Within DFT (r2SCAN), SrRuSi2 in P2_1/m is found to have a unscreened plasma energy of free electrons of 3.71 eV, a least unscreened plasma energy over polarisations of 2.72 eV, a lowest plasmon of 15.65 eV, a sunlight absorbed by an opaque piece of 52 %, a daylight through a 10 nm film of 33 % and a width of hyperbolic range of 0.00 eV.
YRh2Zn2 in P4/mbm was studied in DFT (r2SCAN), where its unscreened plasma energy of free electrons equals 4.00 eV, its least unscreened plasma energy over polarisations equals 2.96 eV, its lowest plasmon equals 9.81 eV, its sunlight absorbed by an opaque piece equals 45 %, its daylight through a 10 nm film equals 23 % and its width of hyperbolic range equals 0.00 eV.
CaAg2Al in R-3m was studied in DFT (r2SCAN), where its unscreened plasma energy of free electrons equals 6.32 eV, its least unscreened plasma energy over polarisations equals 4.90 eV, its lowest plasmon equals 3.31 eV, its width of clear window above plasmon equals 0.00 eV, its plasmonic quality −ε1/ε2 at 633 nm equals 2.0 and its sunlight absorbed by an opaque piece equals 27 %.
Fe7Co in Im-3m was studied in DFT (r2SCAN), where its unscreened plasma energy of free electrons equals 6.21 eV, its lowest plasmon equals 7.08 eV, its plasmonic quality −ε1/ε2 at 633 nm equals 0.04, its sunlight absorbed by an opaque piece equals 39 %, its daylight through a 10 nm film equals 24 % and its mean interband ε2 from 800 to 2500 nm equals 21.